First-principles data

Q: What does PBEsol on HSE06 geometries give for a lanthanum substitutional on hafnium complexed with a fluorine substitutional on oxygen in m-HfO2 (charge +1, spin 1/2, on the O site with 3 Hf at a mean 2.08 Å, about C1 symmetry, nucleus: F with 2 Hf at 2.08 to 2.23 Å and 1 La at 2.32 Å, part of the defect, 3.11 Å from the atom with the most spin)?
A: The Voronoi spin population of the atom is 0.000 electrons.

Task: estimate the r2SCAN on HSE06 geometries result for a fluorine interstitial defect complexed with a scandium substitutional on silicon in 4H-SiC (4H polytype, charge +1, spin 1/2, on the quasi-cubic site of Si, about Cs symmetry, nucleus: Si with 4 C at 1.86 to 1.89 Å, 4.47 Å from the atom with the most spin, mean of 2 alike).
Answer: Voronoi spin population of the atom 0.010 electrons